First-principles data

r2SCAN+rVV10 predicts that Ca2Ag2Ni7Au (space group Pm) has a density of electronic states g(E) within roughly 0.4 eV on either side of the Fermi level of 0.960 states/eV per atom. PBEsol predicts that orthorhombic strontium hafnium oxide (space group Cmcm, orthorhombic) (uniaxially strained by +1% along [100]) has a mh* (harmonic average over directions) of 2.358 m_0, a strain energy Es of 0.415 meV/atom and an applied uniaxial stress (σ > 0 for tension) of 0.787 GPa.